First-principles data

4H-SiC, N-Cl pair (N(i)–Cl(C)), 4H polytype, charge -1, spin 1/2, on the hexagonal site of C, about Cs symmetry, nucleus: Cl with 3 Si at 1.94 to 2.41 Å and 1 N at 2.16 Å, part of the defect, 1.94 Å from the atom with the most spin
functional: DD-PBE0 on HSE06 geometries
³⁵Cl quadrupole coupling constant: -12.8 MHz
net spin within the atom's Voronoi cell: 0.013 electrons